DFT results

r²SCAN gives Bi3Rh3O11 (Pn-3) a B_0 of 153 GPa.
r²SCAN+rVV10 gives Rb24Th12Se37 (P1) a formation energy of -1.79 eV per atom.